DFT results

Within HSE06 on r2SCAN geometries, an O atom (bonded to 1 In, 1 Ga and 1 Zn at 1.84 to 2.11 Å) in amorphous InGaZnO4 of low density (5.24 g/cm³) (defect-free, quenched sample 4) (remark: such values missed their lab check; a learned potential made the glass) is found to have a ¹⁷O quadrupole coupling constant (C_Q) of 6.08 MHz.